- WS2 doped to 10^19.25 cm⁻³ with tantalum, grown at 800 °C in 10^−3.5 bar of hydrogen with the anion chemical potential a fraction 0.7 of the way from the anion-poor to the anion-rich limit, and subsequently annealed at 425 °C: HSE06 defect energies with mass action (remark: hydrogen from H2 or its compound with the anion, whichever gives it the lower chemical potential; an upper limit) log10 of the compensating charge density in cm⁻³ 12
- GaAs doped to 10^16.85 cm⁻³ with magnesium, grown at 580 °C in 10^−1 bar of hydrogen with the anion chemical potential a fraction 0.35 of the way from the anion-poor to the anion-rich limit, and subsequently annealed at 550 °C: VASP (PBEsol with hybrid band edges) (remark: an upper limit) log10 of the compensating charge density in cm⁻³ 12
- germanium–silicon with 50% silicon content, grown at 820 °C and doped with gallium to 10^19.5 atoms/cm³: our DFT code (r²SCAN) (remark: an upper limit) log10 of the compensating charge density in cm⁻³ 12
- 4H-SiC, doped with 10^17.8 cm⁻³ Al, grown at 1500 °C with anion share 1: our DFT code (r²SCAN) (remark: an upper limit) log10 of the compensating charge density in cm⁻³ 12
- Ge, doped with 10^19 cm⁻³ Ga, grown at 1000 °C: VASP (PBEsol with hybrid band edges) (remark: an upper limit) log10 of the compensating charge density in cm⁻³ 12
- WSe2 containing 10^17.5 As atoms/cm³, grown at 1025 °C and anion richness 0.25 (0 = anion-poor, 1 = anion-rich): VASP (PBEsol) (remark: an upper limit) log10 of the compensating charge density in cm⁻³ 12
- WSe2, doped with 10^20.6 cm⁻³ Ta, grown at 950 °C with anion share 0.3: VASP (PBEsol) (remark: an upper limit) log10 of the compensating charge density in cm⁻³ 12
- ZnTe, doped with 10^16.9 cm⁻³ P, grown at 400 °C with anion share 0.3: VASP (PBEsol) (remark: an upper limit) log10 of the compensating charge density in cm⁻³ 12